First-principles data

DFT-PBEsol predicts that Mn3Ag2Cu5 (P4/mmm) ((001) plane strained biaxially by +0.8%) has a magnetic moment per atom of 1.10 μB/atom.
Stillinger-Weber (force field) gives an atomically thin sheet of WMoS2Te2 (+2% in-plane biaxial strain) an E(ε) − E(0) of 8.687 meV/atom and a mean in-plane 2D stress (positive = tensile) of 2.040 N/m.
DFT-PBE predicts that InGaAl2N4 (Cm) has an average volume per atom of 12.2 Å³/atom.
Tersoff (force field) predicts that SiGe (Amm2) ((100) plane strained biaxially by +2.4%) has an E(ε) − E(0) of 13.89 meV/atom and a mean biaxial stress (tension positive) of 4.188 GPa.